Calculated properties

Formula	Space group	Method	Volumetric mass density [g cm⁻³]	Nearest-neighbor distance averaged over all atoms [angstrom]	Unit-cell parameter a [angstrom]	Lattice parameter b [angstrom]	c-axis lattice parameter [angstrom]	Angle between the a and c axes of the conventional cell [°]
In2GaAlN4	Cm	r²SCAN	6.071	1.976	11.02	3.314	5.813	99.88